Pt5Se4 (space group P21/c), r2SCAN structure, axes b < a < c by HSE06 + Boltzmann transport with a constant relaxation time (remark: the same calculation in r2SCAN missed its lab check on Hall coefficients for a constant mean free path) -> direction-averaged ordinary low-field Hall coefficient RH at 295 K (negative for electrons) 0.394 ×10⁻¹⁰ m³/C
layer of SiO2 on top of Si3N4, N atom (bonded to 3 Si at 1.70 to 1.82 Å; 5.8 Å into the amorphous Si3N4 from the interface) in a stack by PBEsol ΔSCF on HSE06 geometries (remark: atoms' shifts narrowly missed their lab check; one small model of the interface) -> N 1s binding energy shift relative to the average inside the amorphous Si3N4 0.33 eV, ΔEB(N 1s, initial state) relative to the amorphous Si3N4 interior mean 0.34 eV, final-state screening component of the N 1s XPS shift from the mean line in the bulk-like region of the amorphous Si3N4 -0.01 eV
reactant complex of the gas-phase reaction Ru(C2H5)Cp(CO)2 + C6H5OH → Ru(OC6H5)(C2H5)(CO)2 + CpH, singlet; second reactant: a molecular model of a phenolic hydroxyl; surface modeled: an oxidised carbon mask, or a resist by PW6B95-D3(BJ)//ωB97X-D3(BJ) (remark: not checked against measurements) -> relative enthalpy ΔH at 298 K (isolated reactants taken as zero) -30.6 kJ mol⁻¹
rhombohedral YOF (space group R-3m), B on F's site by DFT (r2SCAN) -> d_min(B–Y), q = -4 2.22 Å, displacement of B from the lattice site in charge state -4 0.03 Å
amorphous SiO2 surface bearing 4.1 OH groups per nm², reaction Mo(CO)6 → Mo(CO)5* + CO at a full inhibitor layer of butylphosphonic acid (bound by BuPO3H2 + OH* → PC4H10O3* + H2O; 3.4 per nm²), less one molecule per cell,, A = 1.45 nm², P = 10 Pa by transition-state theory on HSE06-D3(BJ)//r2SCAN+rVV10 (remark: not checked against measurements; from a constrained structure, not a true saddle; one patch of a glass that a learned potential made; the slab has a lower form; with estimated vibrations) -> log10(r_net / s⁻¹) per site at 150 °C, competing reactions neglected -19.0, log10(r_net / s⁻¹) per site at 250 °C, competing reactions neglected -15.5, log10(r_net / s⁻¹) per site at 350 °C, competing reactions neglected -13.0
a free-standing (0001) film of 8 cation layers cut from α (corundum, R-3c) Al2O3, indexed on a 4.8 × 4.8 × 13.0 Å cell, with 2 HF taken up on each face per 20 Å² cell by r2SCAN+rVV10 (remark: not checked against measurements; sensitive to the arrangement of H) -> (d_7,8 − d_bulk)/d_bulk for cation planes numbered from the face with higher E_vac -5.1 %
the reaction Co(CH2CHCH2)(CO)3(g) + 2 SiH4(g) → CoSi2(s) + 3/2 C2H2(g) + 3 CO(g) + 5 H2(g) by r2SCAN+rVV10//rev-vdW-DF2 (remark: this method missed its lab check, putting depositions too far uphill) -> reaction energy without zero-point or thermal corrections 4.53 eV, ΔG_rxn (200 °C, each gas at 1 bar) -0.03 eV, ΔG_rxn (300 °C, each gas at 1 bar) -0.85 eV, ΔG_rxn (400 °C, each gas at 1 bar) -1.69 eV
a single Ir adatom on Ir(111) with Ni in a quarter of its top layer by RPBE (remark: the same calculation in r2SCAN+rVV10 missed its lab check on metal adatoms; the added element's arrangement is assumed) -> adatom adsorption energy E_ads (gas-phase atom as zero, negative if bound) -5.187 eV
gaseous AlCl(OiPr), name: chloro(isopropoxo)aluminium by ωB97X-D3(BJ) -> aluminum–chlorine distance 2.119 Å, aluminum–oxygen distance 1.679 Å, Cl–Al–O interatomic angle 121 °
nickel disilicide (space group Fm-3m, No. 225), glide on (111) with slip vector 1/2[1-10], slip between atomic layers separated by 1.55 Å by DFT (r2SCAN) -> length of the slip vector, b 3.809 Å
neutral Sr atom interacting with a neutral Re atom in vacuum, for the lowest state found, signed by the polarity of the rhenium end by scalar-relativistic r2SCAN -> μ at 2.4 Å separation -5.99 D, μ at 2.6 Å separation -6.35 D
gaseous SiCl3SiHCl by ωB97M-V//ωB97X-D3(BJ) (remark: not checked against measurements) -> electron affinity E(optimized neutral) − E(optimized anion) 2.98 eV
Si3N4 on the polar faces of Al0.25Ga0.75N, N atom (bonded to 1 Si at 1.84 Å, 1 Al at 1.91 Å and 2 Ga at 1.98 to 2.06 Å; 5.1 Å from the defect's centre; 0.7 Å into the Al0.25Ga0.75N from the interface at the N face (000-1) of Al0.25Ga0.75N) at an N vacancy (charge +2; spin moment 1 μB; 1.8 Å into the amorphous Si3N4 from the interface at the N face (000-1) of Al0.25Ga0.75N) in a stack by hybrid DFT (HSE06) (remark: one small model of the interface) -> net charge on N from ground-state IAO population analysis -0.95 e
GaLi2Rh (space group F-43m, No. 216), monocrystalline, zero surface specularity, mean over crystallographic orientations by PBEsol + a Boltzmann size-effect model (remark: not checked against measurements; its bulk resistivity comes from a calculation that missed its lab check) -> 295 K resistivity of a 5 nm-thick film 16.4 μΩ-cm, 295 K resistivity of a 10 nm-thick film 12.2 μΩ-cm, 295 K resistivity of a 20 nm-thick film 9.90 μΩ-cm, 295 K resistivity of a 50 nm-thick film 8.53 μΩ-cm
amorphous form of InGaZnO4, O atom (bonded to 1 In, 1 Ga and 1 Zn; 3.65 Å from the defect) at an O vacancy (charge 0; the missing O was bonded to 1 In, 1 Ga and 2 Zn; nearest metals Ga at 1.7 Å, Zn at 1.8 Å, Zn at 2.3 Å, In at 2.4 Å and Zn at 3.2 Å) by LAK on r2SCAN geometries (remark: such values missed their lab check; a learned potential made the glass; the sign means little, as η is near 1) -> C_Q(¹⁷O) -4.39 MHz
CH3N(CH2)CHCHNCH3* → CH3N(CH)CHCHNCH3* + H* on Co/Si-terminated CoSi(100) by rev-vdW-DF2 (remark: not checked against measurements) -> ΔE_rxn (species adsorbed separately) 0.20 eV